First-principles data

## C-substituted InAlP2 (P-4m2, 6.25% of Al atoms replaced, dopant density 6.8×10²⁰ cm⁻³), ordered alloy, charge-neutral dopants repeated periodically, cell at the pristine-host r2SCAN lattice, dopant site symmetry m (Cs), spin-orbit omitted
DFT (r2SCAN) results
remark: not checked against measurements; another form is close in energy, and other methods may prefer it
calculated mean position of the lowest impurity band in the majority spin channel within the gap above E_VBM: 0.33 eV
calculated onset of the lowest majority-spin impurity band in the gap relative to E_VBM: 0.21 eV
calculated lowest majority-spin in-gap IB top above the VBM: 0.42 eV
electron occupancy of the lowest spin-up (majority) impurity band in the gap: 100 %
C site-projected fraction of the lowest majority-channel impurity band in the gap: 29 %
weight on atoms neighboring C of the lowest majority-spin impurity band in the band gap: 25 %